Calculated properties

slab model of the orthorhombic Pca21 ZrO2 (011) surface (free-standing, 8 cation layers), bulk P ∥ c, 1×2 cell, 1 × [OH⁻(ads) on the +P face, H⁺(ads) on the −P face] per 76 Å² cell by r2SCAN+rVV10 (remark: not checked against measurements) => relative change in interlayer spacing from the bulk value for cation layers 1 and 2 (layer 1 at the positive face of the polarisation) -27.8 %, relative change in interlayer spacing from the bulk value for cation layers 2 and 3 (layer 1 at the positive face of the polarisation) 20.2 %, relative change in interlayer spacing from the bulk value for cation layers 3 and 4 (layer 1 at the positive face of the polarisation) -8.9 %, relative change in interlayer spacing from the bulk value for cation layers 4 and 5 (layer 1 at the positive face of the polarisation) 7.4 %, relative change in interlayer spacing from the bulk value for cation layers 5 and 6 (layer 1 at the positive face of the polarisation) -3.7 %, relative change in interlayer spacing from the bulk value for cation layers 6 and 7 (layer 1 at the positive face of the polarisation) 9.7 %
slab model of the orthorhombic Pca21 HfO2 (111) surface (free-standing, 5 cation layers), c as polar axis, F⁻ bound to the positive polar surface and F on O sites of the negative one, areal density 2 per 45 Å² each by r2SCAN+rVV10 (remark: not checked against measurements) => relative change in interlayer spacing from the bulk value for cation layers 1 and 2 (layer 1 at the positive face of the polarisation) -0.7 %, relative change in interlayer spacing from the bulk value for cation layers 2 and 3 (layer 1 at the positive face of the polarisation) -2.6 %, relative change in interlayer spacing from the bulk value for cation layers 3 and 4 (layer 1 at the positive face of the polarisation) -2.5 %, relative change in interlayer spacing from the bulk value for cation layers 4 and 5 (layer 1 at the positive face of the polarisation) -0.6 %